Computed values

- Mg6Hg4SeSTe8 (Pm): LAK (remark: doubtful: it includes the strain energy of another functional's geometry) energy of mixing ΔE_mix (reference states: Mg3Hg2STe4 and Mg3Hg2SeTe4, both in space group R3m) -1.093 meV per atom